Simulation summary

* ThB4 (P4/mbm), (110) surface, ending in B over 2 B: DFT (r2SCAN) work function 4.33 eV
* Fe2MnAl (I4mm), (101) surface, ending in half a plane of Mn over Fe: DFT (r2SCAN) work function 3.83 eV